reaction between adsorbed Rh(acac)3 and one O adatom that leaves Rh(CH3C(O)CHC(CH2)O)(acac)2 and OH bound to Rh(100), acac: acetylacetonate / rev-vdW-DF2 (remark: this method missed its lab check) / barrier height from the separately adsorbed reactants 0.86 eV